When tetragonal FeAlGe in P4/nmm ([110], [001] shear strain component = +2.25%) is calculated with MS-PBEl, the N(E) within ~0.2 eV of EF is 0.532 states/eV per atom, the E(ε) − E(0) is 0.301 meV/atom and the shear stress σs is 0.684 GPa.
We ran HISS on CsCl-type RhGa and found that its N(E) within ~0.2 eV of EF is 0.215 states/eV per atom and its average electron speed at the Fermi level is 7.508 10⁵ m/s.
We ran LDA on rhombohedral ordered Ge2.5Si0.5C in R3m and found that its N(E) within ~0.2 eV of EF is 0.101 states/eV per atom.
We ran AM05 on tetragonal Rh5Ni in P4/mmm (+2% uniaxial deformation along [001]) and found that its N(E) within ~0.2 eV of EF is 1.486 states/eV per atom, its E(ε) − E(0) is 4.317 meV/atom and its uniaxial stress (+ tensile, − compressive) is 5.260 GPa.
When Ba2CoSi in R3m is calculated with PBEsol+SOC, the N(E) within ~0.2 eV of EF is 1.208 states/eV per atom.
When ReNb2S2Se4 in P3m1 is calculated with r²SCAN+rVV10, the N(E) within ~0.2 eV of EF is 0.651 states/eV per atom, the electron spin polarization in an energy window around EF is 27.77 % and the largest on-site spin moment is 0.689 Bohr magnetons.
When hexagonal Hf2ZrVN4 in P-6m2 (lattice fixed to that of Hf2ZrTiN4) is calculated with r²SCAN+D3(BJ)-ATM+SOC, the N(E) within ~0.2 eV of EF is 0.562 states/eV per atom.
When orthorhombic TaGeSi in Fdd2 is calculated with GGA-PBEsol, the N(E) within ~0.2 eV of EF is 0.351 states/eV per atom, the direction-averaged Drude plasma frequency is 4.342 eV and the direction-averaged resistivity scaling figure of merit (ρ0λ) is 16.00 10⁻¹⁶ Ω m².
When Pd5Zn2Cu in I4/mmm is calculated with GGA-PBEsol (remark: doubtful), the N(E) within ~0.2 eV of EF is 0.342 states/eV per atom.
We ran LDA on rhombohedral In2BiTe in R-3m and found that its N(E) within ~0.2 eV of EF is 0.379 states/eV per atom, its average electron speed at the Fermi level is 9.803 10⁵ m/s, its Voigt–Reuss–Hill shear modulus is 22.18 GPa, its Young's modulus E in the Hill approximation is 58.46 GPa, its second-order elastic constant C11 is 81.19 GPa and its second-order elastic constant C12 is 35.30 GPa.
We ran GGA-PBEsol on triclinic CuIn in P-1 (lattice fixed to that of AuIn) and found that its N(E) within ~0.2 eV of EF is 0.339 states/eV per atom, its average electron speed at the Fermi level is 9.691 10⁵ m/s, its direction-averaged Drude plasma frequency is 7.178 eV and its direction-averaged resistivity scaling figure of merit (ρ0λ) is 10.85 10⁻¹⁶ Ω m².
When VZn3 in Pm-3m is calculated with TM, the N(E) within ~0.2 eV of EF is 0.476 states/eV per atom and the average electron speed at the Fermi level is 3.752 10⁵ m/s.
We ran HSE on cubic Gd3ScO in Pm-3m ((001) plane strained biaxially by -1.2%) (remark: not the ground state) and found that its N(E) within ~0.2 eV of EF is 0.490 states/eV per atom, its electron spin polarization in an energy window around EF is 14.73 %, its largest on-site spin moment is 7.292 Bohr magnetons, its E(ε) − E(0) is 2.169 meV/atom and its mean in-plane stress σ∥ (positive = tensile) is -1.232 GPa.
When hexagonal CSi3 in P-6m2 ((0001) plane strained biaxially by +2.25%) is calculated with rSCAN, the N(E) within ~0.2 eV of EF is 0.108 states/eV per atom.
We ran r²SCAN on cubic KNaCdSn in F-43m and found that its N(E) within ~0.2 eV of EF is 0.076 states/eV per atom.
We ran GGA-PBEsol on Pt3GeSi2 in C222 (on the lattice of Pt3PdSi2) and found that its N(E) within ~0.2 eV of EF is 0.340 states/eV per atom, its direction-averaged Drude plasma frequency is 6.529 eV and its direction-averaged resistivity scaling figure of merit (ρ0λ) is 10.08 10⁻¹⁶ Ω m².